Calculated properties

Q: What does r2SCAN meta-GGA give for NiSeO$_{3}$ (nickel selenite) (space group Pnma) (-1.5% biaxial strain in the (001) plane) (remark: not the ground state)?
A: The average volume per atom is 10.7 Å^3/atom.

Task: estimate the HISS result for Sc$_{2}$C (discandium carbide) (space group P$\bar{3}$m1) (at 4 GPa).
Answer: mean density of states in a window of roughly ±0.2 eV centred on E$_{F}$ 0.421 states/eV per atom and avg. Fermi velocity v$_{F}$ 2.904 10⁵ m/s

Q: What does HISS give for AgFeBr$_{2}$I$_{2}$ (space group C2)?
A: The orientationally averaged effective hole mass (harmonic average) is 1.516 m0 and the largest local magnetic moment (spin contribution) is 4.023 Bohr magnetons.

Task: estimate the r2SCAN meta-GGA result for Ba$_{2}$CdO$_{3}$ (space group I4/mmm).
Answer: orientationally averaged effective hole mass (harmonic average) 1.037 m0, arithmetic mean of the Voigt and Reuss shear moduli 30.39 GPa, VRH Young's modulus 78.90 GPa, second-order elastic constant C$_{11}$ 109.0 GPa and second-order elastic constant C$_{12}$ 48.17 GPa

Task: estimate the DFT (PBEsol) result for PdAuIn$_{4}$ (space group P4/mmm).
Answer: bulk modulus K 82 GPa

Q: What does r2SCAN meta-GGA give for Sb$_{2}$O$_{3}$ (antimony trioxide) (space group P6$_{3}$mc)?
A: The conduction-band effective mass is 0.45 m0.

Task: estimate the optB88-vdW result for In6N3As2Sb (space group Cm).
Answer: mean density of states in a window of roughly ±0.4 eV centred on E$_{F}$ 0.104 states/eV per atom

Q: What does TPSSh give for CsScSe$_{2}$ (space group Immm) (at 8 GPa)?
A: The E$_{onset}$ (α = 10 μm⁻¹) is 2.787 eV, the R(589 nm) is 19.86 %, the n(589 nm) is 2.608, the absorption index k at 589 nm is 0.009, the n(193 nm) is 1.918 and the absorption index k at 193 nm is 1.235.

Task: estimate the HISS result for V$_{11}$Co (space group Immm) (+1.2% uniaxial strain along [001]).
Answer: mean density of states in a window of roughly ±0.4 eV centred on E$_{F}$ 0.939 states/eV per atom

Q: What does PET-OMAD-S (machine-learned potential) give for Sr$_{4}$SSe$_{3}$ (space group Cmmm) (on the lattice of Ba4SSe3)?
A: The bulk modulus K is 23 GPa.

Task: estimate the DFT (PBEsol) result for Al$_{2}$SiO (space group I$\bar{4}$2d).
Answer: average volume per atom 15.4 Å^3/atom

Task: estimate the PBEsol+DMFT result for Ta$_{2}$Mn$_{3}$Al (space group P4/mmm) (-1.2% biaxial strain in the (110) plane).
Answer: max. long-lived d moment (PM state) 0.733 Bohr magnetons, largest instantaneous d-shell moment m$_{inst}$ 1.994 Bohr magnetons and mass enhancement m*/m 1.671